Computed values

With r²SCAN, harmonic, we obtain for Y2Au3Al5 in Cmc21 (element: Al) a square root of the one-axis MSD of aluminum atoms at 298 K calculated with the r²SCAN functional of 0.091 Å.